Simulation summary

Calculations on amorphous Se0.53Te0.17Sb0.16Ge0.14 with r2SCAN+rVV10 (remark: a learned potential made the glass) yield a harmonic vibrational heat capacity per unit mass at 500 K of 0.263 J/(g K) and a harmonic vibrational heat capacity per unit mass at 600 K of 0.265 J/(g K).

With r2SCAN+rVV10, we obtain for amorphous silicon boron oxynitride (Si0.79B0.21O1.286N0.406) (remark: a learned potential made the glass; the cells have voids) a harmonic vibrational heat capacity per unit mass at 100 K of 0.247 J/(g K), a harmonic vibrational heat capacity per unit mass at 150 K of 0.400 J/(g K), a harmonic vibrational heat capacity per unit mass at 200 K of 0.533 J/(g K), a harmonic vibrational heat capacity per unit mass at 250 K of 0.648 J/(g K), a harmonic vibrational heat capacity per unit mass at 300 K of 0.747 J/(g K) and a harmonic vibrational heat capacity per unit mass at 400 K of 0.901 J/(g K).

Calculations on amorphous SiCNH (atomic ratio Si:C:N:H = 24:31:28:17, density 2.571 g/cm³) with r2SCAN+rVV10 (remark: a learned potential made the glass) yield a harmonic vibrational heat capacity per unit mass at 500 K of 1.15 J/(g K) and a harmonic vibrational heat capacity per unit mass at 600 K of 1.26 J/(g K).

With r2SCAN+rVV10, we obtain for amorphous Zn65In25Sn10 oxide (remark: a learned potential made the glass) a harmonic vibrational heat capacity per unit mass at 500 K of 0.495 J/(g K) and a harmonic vibrational heat capacity per unit mass at 600 K of 0.508 J/(g K).

Calculations on amorphous BNH (atomic ratio B:N:H = 68:5:27, density 1.881 g/cm³) with r2SCAN+rVV10 (remark: a learned potential made the glass; the alloy has partly unmixed) yield a harmonic vibrational heat capacity per unit mass at 100 K of 0.189 J/(g K), a harmonic vibrational heat capacity per unit mass at 150 K of 0.418 J/(g K), a harmonic vibrational heat capacity per unit mass at 200 K of 0.690 J/(g K), a harmonic vibrational heat capacity per unit mass at 250 K of 0.966 J/(g K), a harmonic vibrational heat capacity per unit mass at 300 K of 1.22 J/(g K) and a harmonic vibrational heat capacity per unit mass at 400 K of 1.63 J/(g K).

Calculations on amorphous Sn39In24Ga21Zn16 oxide with r2SCAN+rVV10 (remark: a learned potential made the glass) yield a harmonic vibrational heat capacity per unit mass at 100 K of 0.174 J/(g K), a harmonic vibrational heat capacity per unit mass at 150 K of 0.256 J/(g K), a harmonic vibrational heat capacity per unit mass at 200 K of 0.319 J/(g K), a harmonic vibrational heat capacity per unit mass at 250 K of 0.366 J/(g K), a harmonic vibrational heat capacity per unit mass at 300 K of 0.400 J/(g K) and a harmonic vibrational heat capacity per unit mass at 400 K of 0.444 J/(g K).

Calculations on amorphous Zr0.85Ta0.09La0.06Ox with r2SCAN+rVV10 (remark: a learned potential made the glass) yield a harmonic vibrational heat capacity per unit mass at 100 K of 0.167 J/(g K), a harmonic vibrational heat capacity per unit mass at 150 K of 0.261 J/(g K), a harmonic vibrational heat capacity per unit mass at 200 K of 0.334 J/(g K), a harmonic vibrational heat capacity per unit mass at 250 K of 0.387 J/(g K), a harmonic vibrational heat capacity per unit mass at 300 K of 0.426 J/(g K) and a harmonic vibrational heat capacity per unit mass at 400 K of 0.474 J/(g K).

Calculations on amorphous Hf85Lu9Sr6 oxide with r2SCAN+rVV10 (remark: a learned potential made the glass) yield a harmonic vibrational heat capacity per unit mass at 100 K of 0.120 J/(g K), a harmonic vibrational heat capacity per unit mass at 150 K of 0.175 J/(g K), a harmonic vibrational heat capacity per unit mass at 200 K of 0.218 J/(g K), a harmonic vibrational heat capacity per unit mass at 250 K of 0.250 J/(g K), a harmonic vibrational heat capacity per unit mass at 300 K of 0.273 J/(g K) and a harmonic vibrational heat capacity per unit mass at 400 K of 0.303 J/(g K).